Calculated properties

Formula  Symmetry  System  Theory  Remark  Result
hexagonal ZrNiAl  P-62m, no. 189  +1% biaxial strain in the (11-20) plane  PET-MAD-S 1.6 (machine-learned potential)  -  volume 16.1 Å3/atom
monoclinic Sn3SiO8  P2/m, no. 10  at 20 GPa  GGA-PBEsol  -  effective mass of electrons 0.28 mₑ
trigonal SnTiS4  P3m1, no. 156  on the lattice of SnGeS4  PBE+D3(BJ)  -  effective mass of electrons 0.81 mₑ
monoclinic InAlO3  Cc, no. 9  +1.5% uniaxial strain along [010]  PBE+D3  -  calculated band gap 2.14 eV
orthorhombic Co2PtNi  Cmmm, no. 65  -  GGA-PBEsol  -  formation energy per atom -0.02 eV per atom
ScYAl2N4  P-42m  -  PET-OMAD-S+D3(BJ) (machine-learned potential)  -  stiffness matrix element C44 32.33 GPa; VRH Poisson's ratio 0.374; longitudinal wave velocity of the polycrystalline aggregate 7.501 km/s; transverse wave speed c_T in a polycrystalline solid 3.367 km/s; Debye temperature from elastic wave velocities 483.6 K
monoclinic NbW6  C2/m, no. 12  -  LAK  -  DOS within ~0.2 eV of E_F 0.332 states/eV per atom
tetragonal Ti7Cu3Al4  P4mm, no. 99  -1% biaxial strain in the (001) plane  GGA-PBE  doubtful  maximum local spin moment 0.299 Bohr magnetons